Task: estimate the r2SCAN+rVV10 result for the reaction SnH4(g) → SnH3* + H* (dissociative adsorption; SnH3 goes to the Ge atom and H to the Si atom) at the two atoms of one dimer (bare Si and bare Ge) on bare Si(001)-2×1 surface (2.36 nm² surface cell).
Answer: r(Sn-Ge), bond formed, in the product geometry 2.61 Å and r(H-Si), bond formed, in the product geometry 1.49 Å